Calculated properties

We ran r2SCAN on a Si interstitial (Si$_{\mathrm{i}}$) in 3C-carborundum (3C polytype, charge +4, Td symmetry, atom: the defect's Si, with 4 C and 6 Si as neighbours) and found that its largest principal self-force constant with all other atoms frozen is 32.4 eV/Å², its intermediate principal value of the onsite force-constant tensor Φ$_{ii}$ (all other atoms clamped) is 32.3 eV/Å² and its lowest eigenvalue of the single-atom Hessian (all other atoms frozen) is 32.2 eV/Å².